DFT results

crystal; symmetry; method; density of states N(E) averaged over approximately EF ± 0.2 eV [states/eV per atom]; Hill-averaged shear modulus GH [GPa]; modulus of elasticity (Hill average) [GPa]; C11 [GPa]; C12 [GPa]; C13 [GPa]
CrNi3Zn2; P4/mmm; HSE06 hybrid DFT; 0.467; 78.33; 205.8; 307.0; 95.95; 151.0
ScHf2N3; P-3m1, No. 164; GGA-PBEsol; 0.249; 178.9; 435.6; 489.6; 133.8; 150.9